First-principles data

compound, case, functional, remark, C_Q(¹¹⁵In) [MHz], electric-field-gradient (EFG) asymmetry η
low-density non-crystalline InGaZnO4 (mass density 4.75 g/cm³), "In atom (with a share of the trapped electrons; neighbours O at 2.12, 2.13, 2.25, 2.28 and 2.37 Å; nearest metal In at 2.80 Å; 2.38 Å from the defect) at an O vacancy holding one H (charge -1; as H on metal; the missing O was bonded to 2 In and 1 Zn; nearest metals In at 1.4 Å, In at 2.4 Å, Zn at 2.6 Å, Ga at 3.1 Å and In at 3.7 Å)", LAK on r2SCAN geometries, "such values missed their lab check, which had only other elements; a learned potential made the glass; metals trap two of the electrons, and in HSE06 such forms are almost never as stable as charge +1", 212, 0.59